Compound & System & Method & Remark & Log10 of the uptake rate on TiN(100) over that on Si3N4 (150 °C) & Log10 of the uptake rate on TiN(100) over that on Si3N4 (250 °C) & Log10 of the uptake rate on TiN(100) over that on Si3N4 (350 °C) \\
\hline
TiN(100) (bare) vs. a-Si3N4 (NH2: 4.3 nm⁻², NH: 4.3 nm⁻²) & initial uptake of bis(ethylcyclopentadienyl)ruthenium after the inhibitor butyltrihydroxysilane (100 Pa; a full layer wherever it stays), precursor partial pressure 10 Pa & transition-state theory on rev-vdW-DF2//r²SCAN+rVV10 (no better than guessing on published processes) & this method missed its lab check on sticking probabilities; first steps on ideal surfaces, not a film's selectivity; one patch of a glass that a learned potential made; the slab has a lower form; this approach missed its lab check on selectivity; uptake on Si3N4 may be too high; uptake on TiN(100) may be too low & -73.1 & -59.0 & -49.5 \\